When 4-layer MoS$_2$ with AbA CaC AcA CaC stacking (stacking written from the bottom layer up, anion sites capitalized) is calculated with r²SCAN+rVV10 (remark: not checked against measurements), the layer-layer binding energy per vdW interface is 22.20 meV/Å^2, the electrostatic potential offset between vacuum plateaus (top minus bottom) is 55.9 mV and the out-of-plane dipole moment per unit area P_2D (positive upward) is 0.495 pC/m.

When a 5-layer stack of WS2 in AbA BcB CaC AbA BcB stacking (sites lettered from the bottom, anions in capitals) is calculated with r²SCAN+rVV10 (remark: not checked against measurements), the layer-layer binding energy per vdW interface is 22.32 meV/Å^2.

When an antiparallel bilayer of MoSi2N4 sliding from AbBcBbA BaAcAaB to AbBcBbA CbBaBbC stacking (stacking written from the bottom layer up, anion sites capitalized) is calculated with rev-vdW-DF2 (remark: not checked against measurements; sensitive to the choice of valence shells), the interlayer binding energy (in AbBcBbA BaAcAaB stacking) is 25.32 meV/Å², the sliding barrier (out of AbBcBbA BaAcAaB stacking) is 38.53 meV per unit cell, the sliding barrier per area (out of AbBcBbA BaAcAaB stacking) is 5.277 meV/Å², the sliding barrier (out of AbBcBbA CbBaBbC stacking) is 0.55 meV per unit cell and the peak interlayer shear stress (out of AbBcBbA BaAcAaB stacking) is 1091 MPa.

We ran rev-vdW-DF2 on antiparallel bilayer PtSe$_2$ sliding from AbC AcB to AbC BaC stacking (under +4% biaxial strain, stacking listed bottom to top, anions in uppercase) (remark: not checked against measurements; sensitive to the choice of valence shells) and found that its interlayer E$_{bind}$ is 23.81 meV/Å^2, its E$_{barrier}$ for interlayer sliding is 35.33 meV per unit cell, its area-normalized sliding barrier is 2.736 meV/Å^2 and its τ$_{max}$ for interlayer sliding is 615 MPa.

We ran r²SCAN+rVV10 on a 4-layer stack of BN in Ab Ca Ab Bc stacking (stacking written from the bottom layer up, anion sites capitalized) (remark: not checked against measurements) and found that its layer-layer binding energy per vdW interface is 21.25 meV/Å^2.

We ran rev-vdW-DF2 on a pair of identically oriented InSe monolayers undergoing interlayer slip from AbbA BccB to AbbA CaaC stacking (under +4% biaxial strain, stacking listed bottom to top, anions in uppercase) (remark: not checked against measurements; sensitive to the choice of valence shells) and found that its interlayer E$_{bind}$ is 16.14 meV/Å^2, its E$_{barrier}$ for interlayer sliding is 26.36 meV per unit cell, its area-normalized sliding barrier is 1.729 meV/Å^2 and its τ$_{max}$ for interlayer sliding is 360 MPa.

When an antiparallel bilayer of CdI2-type CaCl2 on InSe sliding from AbbA BaC to AbbA CbA stacking (bottom-up stacking notation, uppercase anions, strained into a commensurate 1×1 cell) is calculated with rev-vdW-DF2 (remark: not checked against measurements; sensitive to the choice of valence shells), the interlayer binding energy (in AbbA BaC stacking) is 11.98 meV/Å², the sliding barrier (out of AbbA BaC stacking) is 17.65 meV per unit cell, the sliding barrier per area (out of AbbA BaC stacking) is 1.244 meV/Å², the sliding barrier (out of AbbA CbA stacking) is 13.88 meV per unit cell and the peak interlayer shear stress (out of AbbA BaC stacking) is 258 MPa.

We ran optB86b-vdW on a bilayer of α-In2Se3-type Ga2Se3 (fourfold side down) on α-In2Se3-type Ga2Se3 (fourfold side up) sliding from AcBbA BcCaB to AcBbA CaAbC stacking (sites lettered from the bottom, anions in capitals) (remark: not checked against measurements; sensitive to the choice of valence shells) and found that its interlayer E$_{bind}$ is 18.97 meV/Å^2 and its τ$_{max}$ for interlayer sliding is 290 MPa.

We ran r²SCAN+rVV10 on a 3-layer stack of GaSe in AbbA BccB AbbA stacking (stacking written from the bottom layer up, anion sites capitalized) (remark: not checked against measurements) and found that its layer-layer binding energy per vdW interface is 14.96 meV/Å^2, its electrostatic potential offset between vacuum plateaus (top minus bottom) is 0.0 mV and its out-of-plane dipole moment per unit area P_2D (positive upward) is 0.000 pC/m.

When a 3-layer stack of WSi2N4 in AbBcBbA CaAbAaC AcCbCcA stacking (sites lettered from the bottom, anions in capitals) is calculated with LDA (remark: not checked against measurements; the LDA lacks long-range dispersion), the layer-layer binding energy per vdW interface is 11.23 meV/Å^2.

We ran rev-vdW-DF2 on monolayer GaSe-type AlS on a polar monolayer of CuInP2S6 (√3×√3 on 1×1 cells, rotated by 30°, the polar layer strained to fit, the polar layer's dipole away from GaSe-type AlS, which lies on its side without the Cu) (remark: not checked against measurements) and found that its interlayer E$_{bind}$ is 16.47 meV/Å^2, its interlayer separation measured between the facing planes of atoms is 3.170 Å and its electrostatic potential offset of the upper vacuum from the lower vacuum is -0.401 V.

When a stack of α-In2Se3 (fourfold side down), α-In2Se3 (fourfold side down) and α-In2Se3 (fourfold side up) (bottom to top) in AbBcA BcCaB CbAaC stacking (sites lettered from the bottom, anions in capitals) is calculated with optB86b-vdW (remark: not checked against measurements; rough, as the gap is nearly or fully closed), the layer-layer binding energy per vdW interface is 20.28 meV/Å^2, the electrostatic potential offset between vacuum plateaus (top minus bottom) is -665.0 mV and the out-of-plane dipole moment per unit area P_2D (positive upward) is -5.888 pC/m.

We ran rev-vdW-DF2 on a bilayer of MoSSe (S-Mo-Se from the bottom) sliding from AbA BaB to AbA CbC stacking (stacking written from the bottom layer up, anion sites capitalized) (remark: not checked against measurements; sensitive to the choice of valence shells) and found that its interlayer binding energy per unit area in the AbA BaB configuration is 22.91 meV/Å^2, its activation energy for sliding away from AbA BaB stacking is 25.01 meV per unit cell, its area-normalized sliding barrier from the AbA BaB state is 2.772 meV/Å^2, its energy barrier to leaving the AbA CbC stacking order by sliding is 5.40 meV per unit cell and its maximum interlayer shear stress for sliding out of AbA BaB stacking is 605 MPa.

When a 5-layer stack of WSe2 in AbA BcB CbC BcB CbC stacking (sites lettered from the bottom, anions in capitals) is calculated with LDA (remark: not checked against measurements; the LDA lacks long-range dispersion), the layer-layer binding energy per vdW interface is 13.18 meV/Å^2.

We ran optB86b-vdW on an antiparallel bilayer of SnS2 sliding from AbC AcB to AbC BaC stacking (at +2% biaxial strain, sites lettered from the bottom, anions in capitals) (remark: not checked against measurements; sensitive to the choice of valence shells) and found that its interlayer E$_{bind}$ is 19.81 meV/Å^2, its E$_{barrier}$ for interlayer sliding is 21.91 meV per unit cell, its area-normalized sliding barrier is 1.806 meV/Å^2 and its τ$_{max}$ for interlayer sliding is 424 MPa.

We ran r²SCAN+rVV10 on monolayer MoS2 on a polar monolayer of CuBiP2S6 (2×2 on 1×1 cells, the polar layer strained to fit, the polar layer's dipole towards MoS2, which lies on its side with the Cu) (remark: not checked against measurements) and found that its interlayer E$_{bind}$ is 17.23 meV/Å^2, its interlayer separation measured between the facing planes of atoms is 3.270 Å, its electrostatic potential offset of the upper vacuum from the lower vacuum is 0.216 V and its transferred electron density Δn from the polar layer to MoS$_2$ is 2.23 ×10¹² cm⁻².

We ran LDA on a stack of MoS2, WS2 and WS2 (bottom to top) in AbA BaB CbC stacking (sites lettered from the bottom, anions in capitals, strained to a common lattice) (remark: not checked against measurements; the LDA lacks long-range dispersion) and found that its layer-layer binding energy per vdW interface is 12.44 meV/Å^2.

We ran optB86b-vdW on an antiparallel bilayer of H-MoTe2 sliding from AbA BaB to AbA CbC stacking (stacking written from the bottom layer up, anion sites capitalized) (remark: not checked against measurements; sensitive to the choice of valence shells) and found that its interlayer binding energy per unit area in the AbA BaB configuration is 25.99 meV/Å^2, its activation energy for sliding away from AbA BaB stacking is 46.58 meV per unit cell, its area-normalized sliding barrier from the AbA BaB state is 4.345 meV/Å^2, its energy barrier to leaving the AbA CbC stacking order by sliding is 3.12 meV per unit cell and its maximum interlayer shear stress for sliding out of AbA BaB stacking is 810 MPa.

When monolayer HfS$_2$ on monolayer ZrS$_2$ (parallel, AbC AbC → AbC BcA sliding) (bottom-up stacking notation, uppercase anions, strained into a commensurate 1×1 cell) is calculated with rev-vdW-DF2 (remark: not checked against measurements; sensitive to the choice of valence shells), the interlayer binding energy (in AbC AbC stacking) is 19.23 meV/Å², the sliding barrier (out of AbC AbC stacking) is 30.48 meV per unit cell, the sliding barrier per area (out of AbC AbC stacking) is 2.660 meV/Å², the sliding barrier (out of AbC BcA stacking) is 2.56 meV per unit cell and the peak interlayer shear stress (out of AbC AbC stacking) is 489 MPa.

We ran r²SCAN+rVV10 on the SnS$_2$/Ga$_2$S$_3$ heterobilayer with polar α-In$_2$Se$_3$-type Ga$_2$S$_3$ (1×1-on-1×1 heterostructure, misfit strain in the polar layer, its tetrahedral side in contact, its dipole directed toward SnS$_2$) (remark: not checked against measurements) and found that its interlayer E$_{bind}$ is 15.55 meV/Å^2, its interlayer separation measured between the facing planes of atoms is 3.110 Å, its electrostatic potential offset of the upper vacuum from the lower vacuum is 1.489 V and its transferred electron density Δn from the polar layer to SnS$_2$ is 1.70 ×10¹² cm⁻².

We ran rev-vdW-DF2 on an antiparallel bilayer of HfS2 sliding from AbC AcB to AbC BaC stacking (at +2% biaxial strain, sites lettered from the bottom, anions in capitals) (remark: not checked against measurements; sensitive to the choice of valence shells) and found that its interlayer E$_{bind}$ is 17.03 meV/Å^2, its E$_{barrier}$ for interlayer sliding is 12.27 meV per unit cell, its area-normalized sliding barrier is 1.041 meV/Å^2 and its τ$_{max}$ for interlayer sliding is 245 MPa.

When a parallel bilayer of MgCl2 on H-MoTe2 sliding from AbA BcA to AbA CaB stacking (bottom-up stacking notation, uppercase anions, strained into a commensurate 1×1 cell) is calculated with LDA (remark: not checked against measurements; the LDA lacks long-range dispersion), the interlayer binding energy (in AbA BcA stacking) is 7.91 meV/Å².

We ran optB86b-vdW on a parallel bilayer of boron phosphide on WS2 sliding from AbA Bc to AbA Ca stacking (bottom-up stacking notation, uppercase anions, strained into a commensurate 1×1 cell) (remark: not checked against measurements; sensitive to the choice of valence shells) and found that its interlayer binding energy (in AbA Bc stacking) is 25.00 meV/Å².

We ran rev-vdW-DF2 on monolayer MoS2 on a polar monolayer of CuInP2S6 (2×2 on 1×1 cells, the polar layer strained to fit, the polar layer's dipole away from MoS2, which lies on its side without the Cu) (remark: not checked against measurements) and found that its interlayer E$_{bind}$ is 16.55 meV/Å^2, its interlayer separation measured between the facing planes of atoms is 3.250 Å and its electrostatic potential offset of the upper vacuum from the lower vacuum is -0.461 V.

When the SnS$_2$/Ga$_2$Se$_3$ heterobilayer with polar α-In$_2$Se$_3$-type Ga$_2$Se$_3$ (commensurate 1×1 on 1×1 cell with the polar layer strained, its dipole moment away from SnS$_2$, contact on its octahedrally coordinated side) is calculated with optB86b-vdW (remark: not checked against measurements), the interlayer E$_{bind}$ is 20.68 meV/Å^2 and the interlayer separation measured between the facing planes of atoms is 3.030 Å.

We ran rev-vdW-DF2 on an antiparallel bilayer of SnSe2 on ZrSe2 sliding from AbC AcB to AbC BaC stacking (sites lettered from the bottom, anions in capitals, strained to a common lattice) (remark: not checked against measurements; sensitive to the choice of valence shells) and found that its interlayer binding energy (in AbC AcB stacking) is 18.97 meV/Å², its sliding barrier (out of AbC AcB stacking) is 23.15 meV per unit cell, its sliding barrier per area (out of AbC AcB stacking) is 1.849 meV/Å², its sliding barrier (out of AbC BaC stacking) is 7.44 meV per unit cell and its peak interlayer shear stress (out of AbC AcB stacking) is 378 MPa.

We ran r²SCAN+rVV10 on a bilayer of H-MoSTe (S-Mo-Te from the bottom) on MoSe2 sliding from AbA BaB to AbA CbC stacking (bottom-up stacking notation, uppercase anions, strained into a commensurate 1×1 cell) (remark: not checked against measurements) and found that its interlayer binding energy per unit area in the AbA BaB configuration is 21.67 meV/Å^2, its activation energy for sliding away from AbA BaB stacking is 18.74 meV per unit cell, its area-normalized sliding barrier from the AbA BaB state is 1.957 meV/Å^2, its energy barrier to leaving the AbA CbC stacking order by sliding is 9.96 meV per unit cell and its maximum interlayer shear stress for sliding out of AbA BaB stacking is 453 MPa.

We ran r²SCAN+rVV10 on a 4-layer stack of MoSe2 in AbA CaC AbA BaB stacking (sites lettered from the bottom, anions in capitals) (remark: not checked against measurements) and found that its layer-layer binding energy per vdW interface is 21.84 meV/Å^2, its electrostatic potential offset between vacuum plateaus (top minus bottom) is -0.8 mV and its out-of-plane dipole moment per unit area P_2D (positive upward) is -0.007 pC/m.

We ran optB86b-vdW on the GaS/Ga$_2$S$_3$ heterobilayer with polar α-In$_2$Se$_3$-type Ga$_2$S$_3$ (commensurate 1×1 on 1×1 cell with the polar layer strained, its dipole moment away from GaS, contact on its octahedrally coordinated side) (remark: not checked against measurements) and found that its interlayer E$_{bind}$ is 19.95 meV/Å^2, its interlayer separation measured between the facing planes of atoms is 3.080 Å and its electrostatic potential offset of the upper vacuum from the lower vacuum is -1.389 V.

When a bilayer of WSSe (S-W-Se from the bottom) on WSe2 sliding from AbA BcB to AbA CaC stacking (bottom-up stacking notation, uppercase anions, strained into a commensurate 1×1 cell) is calculated with optB86b-vdW (remark: not checked against measurements; sensitive to the choice of valence shells), the interlayer binding energy (in AbA BcB stacking) is 25.22 meV/Å², the sliding barrier (out of AbA BcB stacking) is 19.55 meV per unit cell, the sliding barrier per area (out of AbA BcB stacking) is 2.121 meV/Å², the activation energy for sliding away from AbA CaC stacking is 12.56 meV per unit cell and the peak interlayer shear stress (out of AbA BcB stacking) is 543 MPa.

We ran r²SCAN+rVV10 on the HfSe$_2$/In$_2$S$_3$ heterobilayer with polar α-In$_2$Se$_3$-type In$_2$S$_3$ (commensurate 1×1 on 1×1 cell with the polar layer strained, its dipole moment away from HfSe$_2$, contact on its octahedrally coordinated side) (remark: not checked against measurements) and found that its interlayer E$_{bind}$ is 17.17 meV/Å^2, its interlayer separation measured between the facing planes of atoms is 3.060 Å and its transferred electron density Δn from the polar layer to HfSe$_2$ is -2.07 ×10¹² cm⁻².

When a bilayer of H-WSTe (Te-W-S from the bottom) on WSe2 sliding from AbA BaB to AbA CbC stacking (bottom-up stacking notation, uppercase anions, strained into a commensurate 1×1 cell) is calculated with LDA (remark: not checked against measurements; the LDA lacks long-range dispersion), the interlayer binding energy per unit area in the AbA BaB configuration is 14.93 meV/Å^2.